When Sc₃Zr₂N₄ (#166) is calculated with SevenNet-l3i5 (machine-learned potential), the mean atomic volume is 13 Å^3/atom.
We ran MS-B86bl on Si₄PN₃ (#12) and found that its median photon energy of the optical transitions is 5.212 eV.